Compound	Case	Method	Remark	Barrier to diffusion (highest point of the easiest path through the glass, relative to the lowest site) [eV]
amorphous LaAlO3	one H2 molecule, at one cell's bottleneck, in a ring of 1 Al, 3 La and 4 O atoms, centred 1.83 Å from the nearest atom of the undisturbed glass, closest contact H to O 1.89 Å	r²SCAN+rVV10	not checked against measurements; a learned potential made the glass; for the intact gas, which may also react with the glass; a lower path may be missing; a structure isn't fully relaxed	1.38
amorphous ZrO2	one triplet O2 molecule, at one cell's bottleneck, centred 1.53 Å from the nearest atom of the undisturbed glass, closest contact O to Zr 2.12 Å	r²SCAN+rVV10	not checked against measurements; a learned potential made the glass; bonds of the glass change; the search can miss sites where the gas takes an electron or reacts; for the intact gas, which may also react with the glass; the gas reacts beyond the saddle; a lower path may be missing; the gas is partly an ion, which semilocal DFT favours; some of the gas's spin passes to the glass	3.37